Calculated properties

- rhombohedral Bi2LaNaO6 in No. 146: DFT (r2SCAN) volume 15.4 Å³/atom
- orthorhombic Al2InP2N in No. 44: SCAN+rVV10 volume 18.1 Å³/atom
- orthorhombic GaInTe3 in No. 36: PET-OMAD-S+D3(BJ) (machine-learned potential) formation energy -0.21 eV/atom
- monoclinic Nb2Sc5O12 in No. 12: hybrid DFT (HSE06) formation energy -3.31 eV/atom
- zinc-blende CdSe in F-43m: hybrid DFT (HSE06) calculated band gap 1.51 eV; vs lab value: band gap = 1.7 eV (sphalerite, 300 K, direct)
- monoclinic Sn3S2Se4 in No. 8, biaxially strained by +1.5% in the (001) plane, cell otherwise fixed: HSE06+D3(BJ) calculated band gap 1.50 eV
- Li2Na2SeTe in P4mm: PET-OMat-S (machine-learned potential) (remark: without LO-TO splitting) highest zone-center phonon frequency 360 cm-1
- cubic NbSi in No. 225: WC (remark: doubtful: it includes the strain energy of another functional's geometry) formation energy -0.26 eV/atom
- trigonal SnGa2Zn2 in No. 164: hybrid DFT (HSE06) (remark: doubtful: it relaxed to a cell whose proportions differ from the given one's by over 8%) calculated band gap 0.00 eV
- tetragonal PbHf4Ge in No. 97: optB88-vdW volume 21.4 Å³/atom
- half-Heusler RhHfAs: DFT-LDA bulk modulus 178 GPa
- PdPtSb in F-43m: DFT (PBEsol) formation energy -0.24 eV/atom
- orthorhombic SnNi2Ta2 in No. 65: DFT (PBEsol) density of states within about 0.2 eV of the Fermi level 0.635 states/eV per atom, shear modulus (Hill average) 75.83 GPa, Young's modulus (Hill average) 200.3 GPa, Poisson's ratio (Hill average) 0.321, longitudinal speed of sound in a polycrystal 4.691 km/s, transverse speed of sound in a polycrystal 2.408 km/s
- monoclinic LuFCl2 in No. 15, 8 GPa: DFT (r2SCAN) longest distance from Cl to its first shell of neighbours 3.293 Å, change in volume -9.408 %
- hexagonal Ga3Ti4 in No. 191: DFT (PBEsol) (remark: without LO-TO splitting) highest zone-center phonon frequency 327 cm-1
- tetragonal Mg2Hg2Se3Te in No. 115, (100) in-plane biaxial strain of -1.6%: PET-MAD-S 1.6 (machine-learned potential) energy relative to the unstrained cell 3.112 meV/atom, mean in-plane stress, positive in tension -1.048 GPa
- monoclinic mercury tungstate in No. 15: DFT (PBEsol) mean electronic relative permittivity 5.216, long-wavelength refractive index (mean over directions) 2.284
- Mg2HfTiO6 in R3, +1.5% uniaxial strain along [0001]: HSE06+BSE binding energy of the lowest direct exciton 1.197 eV, energy of the lowest bright exciton 4.404 eV, refractive index at 589 nm with excitons 2.181
- monoclinic Sr3Ba3P3ICl2 in No. 8: DFT (PBEsol) volume 33.1 Å³/atom
- monoclinic WAlN3 in No. 11: PET-MAD-S 1.6 (machine-learned potential) lowest optical phonon at the zone centre (negative if imaginary) 73.95 cm⁻¹
- monoclinic BiLaNa2TeS3 in No. 6, +1% axial strain along [001] at fixed cross-section: DFT (r2SCAN) (remark: without LO-TO splitting) highest zone-center phonon frequency 245 cm-1
- half-Heusler FeTaSb, biaxially strained by +2.4% in the (111) plane, cell otherwise fixed: r2SCAN+rVV10 energy relative to the unstrained cell 25.54 meV/atom, mean in-plane stress, positive in tension 9.381 GPa
- BeCd3Se4 in P-43m: hybrid DFT (HSE06) calculated band gap 2.09 eV
- Ti4CoP in I422: PET-OMat-S (machine-learned potential) elastic constant C44 58.53 GPa, Poisson's ratio (Hill average) 0.347, longitudinal speed of sound in a polycrystal 6.099 km/s, transverse speed of sound in a polycrystal 2.949 km/s, elastic Debye temperature 403.2 K